Simulation summary

Within r²SCAN+rVV10, zirconium-doped wurtzite AlN (6.25% of the cation sites) with 2.08% compensating cation vacancies (fully relaxed, single Al$_{44}$Zr$_3$N$_{48}$ SQS) is found to have a cell volume per cation of 21.28 Å³, a unit-cell c/a ratio of 1.574 and a mean u parameter of 0.3876.

rock salt GaN with Mg on 4.17% of the cation sites and Nb on 2.08% of the cation sites (stress-free, one quasi-random Ga45Mg2NbN48 cell) was studied in r²SCAN+rVV10, where its cell volume per cation equals 18.81 Å³.

Within r²SCAN+rVV10, zinc blende Al0.83Sc0.17N with In on 12.5% of the cation sites (stress-free, one quasi-random Al34Sc8In6N48 cell) is found to have a cell volume per cation of 23.12 Å³.

polar orthorhombic (Pca21) ZrO$_2$ with Ce on 6.25% of the cation sites (unstressed, a single quasi-random Zr$_{30}$Ce$_2$O$_{64}$ supercell, uniform P reversal in which polar and spacer layers trade places) was studied in r²SCAN+rVV10, where its transition-state volume per cation equals 34.41 Å³ and its calculated band gap E$_g$ (at the transition state) equals 2.59 eV.